Simulation summary

crystal; symmetry; system; method; remark; highest-frequency Γ mode without LO–TO splitting [cm-1]
SrCaSn2O6; P4/mmm, No. 123; -; rigid-ion Morse (force field); without LO-TO splitting; 783
InGaSSe; -; 2D sheet, biaxial strain ε∥ = +1.5%; SCAN; without LO-TO splitting; 308
SnGe2S3; Immm, No. 71; -; DFT (PBE); without LO-TO splitting; 209
P; -; 2D sheet, biaxial strain ε∥ = +1.6%; SevenNet-l3i5 (machine-learned potential); without LO-TO splitting; 422
ordered Mg0.25Zn0.75Se; R3m, No. 160; -; DFT (PBEsol); without LO-TO splitting; 317
ordered MgSe0.25Te0.75; P-4m2, No. 115; +1.5% (100) biaxial strain; DFT (PBE); without LO-TO splitting; 292
Ta2NbPN2; Pm; -; MACE-MPA-0 (machine-learned potential); without LO-TO splitting; 405
Na2GeO3; Cmc21, No. 36; cell parameters taken from Na2SiO3; DFT (PBEsol); without LO-TO splitting; 811